Computed values

ordered W<sub>0.5</sub>Mo<sub>0.5</sub>Se<sub>2</sub> in P-6m2, -1.5% uniaxial deformation along [0001] / DFT-LDA / atomic volume 19.1 Å3/atom
ordered Hf<sub>0.5</sub>Zr<sub>0.5</sub>S<sub>2</sub> in P-4m2 / DFT-LDA / atomic volume 19.5 Å3/atom